Computed values

HSE06 + transition-state theory with r2SCAN prefactors gives low-density amorphous InGaZnO$_{4}$ (mass density 5.24 g/cm³) containing an H_i defect (168-atom sample no. 7) (remark: a learned potential made the glass; the activation energy is too high, to judge by measurements) a log10 of the defect's diffusivity in cm²/s (at 100 °C, Fermi level at the conduction band minimum, with trapping at charge -1) of -17.0, a log10 of the defect's diffusivity in cm²/s (at 200 °C, Fermi level at the conduction band minimum, with trapping at charge -1) of -13.8, a log10 of the defect's diffusivity in cm²/s (at 300 °C, Fermi level at the conduction band minimum, with trapping at charge -1) of -11.8 and a log10 of the defect's diffusivity in cm²/s (at 400 °C, Fermi level at the conduction band minimum, with trapping at charge -1) of -10.3.